DFT results

DFT-PBEsol predicts that InGaAsSb in #160 has a DOS within ~0.4 eV of E$_F$ of 0.102 states/eV per atom.
DFT-PBEsol predicts that Hf$_3$Ni$_2$Si$_3$ in #63 has a DOS within ~0.4 eV of E$_F$ of 0.484 states/eV per atom.
DFT-r2SCAN predicts that a neutral tungsten antisite on the niobium site in NbW$_3$ in #65 (36-atom cell) has a DOS within ~0.4 eV of E$_F$ of 0.421 states/eV per atom.
PBE+D3(BJ) gives a neutral silicon antisite on the germanium site (3-fold site) in SnSi$_5$C$_4$Ge$_2$ in #156 (36-atom cell) a DOS within ~0.4 eV of E$_F$ of 0.161 states/eV per atom.
DFT-PBE predicts that Cu$_2$SSe in #156 has a DOS within ~0.4 eV of E$_F$ of 0.362 states/eV per atom.
DFT-PBEsol gives PdCoSi$_4$ in #123 a DOS within ~0.4 eV of E$_F$ of 0.226 states/eV per atom.
DFT-PBEsol predicts that iron replacing cobalt (site 1 of 2) in Co$_3$NiSi$_8$ in #47 (1 in 6) has a DOS within ~0.4 eV of E$_F$ of 0.319 states/eV per atom.
PBE+D3(BJ) gives KAu4SnGe in Ima2 a DOS within ~0.4 eV of E$_F$ of 0.331 states/eV per atom.
DFT-PBE gives K3Na in Fm-3m a DOS within ~0.4 eV of E$_F$ of 0.598 states/eV per atom, a modulus of rigidity (Hill average) of 2.91 GPa, a modulus of elasticity (Hill average) of 7.71 GPa, a ΔE$_{mix}$ vs. Im$\bar{3}$m K and Im$\bar{3}$m Na of -2.194 meV/atom and a Hill-averaged Poisson ratio of 0.322.
DFT-r2SCAN gives Hg substituting for In (site 2 of 3) in Th3In5 in Cmcm (1 in 20) a DOS within ~0.4 eV of E$_F$ of 0.503 states/eV per atom.
DFT-r2SCAN predicts that the neutral boron interstitial in ThIr$_2$Si$_2$ in #129 (30-atom cell) has a DOS within ~0.4 eV of E$_F$ of 0.372 states/eV per atom.
rev-vdW-DF2 predicts that ZrTi$_2$ in #187 has a DOS within ~0.4 eV of E$_F$ of 1.233 states/eV per atom.
PBE+D3(BJ) gives 1T-titanium(IV) selenide a DOS within ~0.4 eV of E$_F$ of 0.330 states/eV per atom.
SCAN predicts that ScVTa$_2$O$_8$ in #44 (remark: doubtful) has a DOS within ~0.4 eV of E$_F$ of 0.225 states/eV per atom and a spin polarization P close to the Fermi level of 100 %.
DFT-PBE predicts that γ-Ir$_2$Zn$_{11}$ (remark: doubtful) has a DOS within ~0.4 eV of E$_F$ of 0.319 states/eV per atom.
DFT-PBE predicts that a neutral molybdenum vacancy in molybdenum monophosphide in #156 (36-atom cell) has a DOS within ~0.4 eV of E$_F$ of 0.416 states/eV per atom.